{"formula": "HfN4Nb3", "sg": "Pm-3m, #221", "xc": "LAK", "near-Fermi-level density of states (DOS, window half-width ≈ 0.4 eV) [states/eV per atom]": 0.440}